Calculated properties

## Ca2ScBiO6 [P21/c], (010) surface, 8.6 Å film
r²SCAN results
ionization energy: 6.26 eV

## HfSn2S3Se3 [R3], sheet, 1 layer
HSEsol results
remark: doubtful
ionization energy: 6.64 eV

## zircon-type holmium orthovanadate, (100) facet, 3.6 Å film
r²SCAN results
ionization energy: 7.32 eV

## AgHS [Aem2, #39], 2D sheet, 1 layer
rev-vdW-DF2 results
ionization energy: 5.38 eV

## PbZnTe2 [P3m1], sheet, 1 layer
r²SCAN results
remark: doubtful
ionization energy: 5.77 eV

## FrRb2Br3 [P-3m1], (10-10) surface, 12.8 Å film
r²SCAN results
ionization energy: 4.99 eV

## strontium pyrotantalate [C2/m, #12], (110) facet, 16.7 Å film
GGA-PBEsol results
ionization energy: 6.11 eV

## MgTl2SiTe4 [I-42m, #121], (100) facet, 4.2 Å film
r²SCAN results
ionization energy: 5.54 eV

## In2GaP2Sb [Imm2, #44], (010) facet, 12.5 Å film
r²SCAN results
ionization energy: 4.78 eV

## ordered In0.5Ga0.5As0.5Sb0.5 [Cm, #8], (010) facet, 4.3 Å film
r²SCAN results
ionization energy: 5.22 eV

## C3NH5Br, 2D sheet
r²SCAN results
ionization energy: 7.02 eV

## geikielite (magnesium titanate), (10-11) facet, 16.7 Å film
r²SCAN results
ionization energy: 6.49 eV

## Sr3In2P4 [Pnnm], (001) surface, 8.6 Å film
DFT-LDA results
ionization energy: 4.17 eV

## Na3BrI2 [I4/mmm, #139], (110) facet, 15.7 Å film
GGA-PBEsol results
ionization energy: 6.01 eV

## ScBi4SbTe9 [Cm, #8], 2D sheet, 1 layer
DFT-LDA results
remark: doubtful
ionization energy: 5.47 eV

## ordered Cd0.6Zn0.4Se0.4Te0.6 [R3m, #160], (11-20) facet, 6.5 Å film
r²SCAN results
ionization energy: 5.63 eV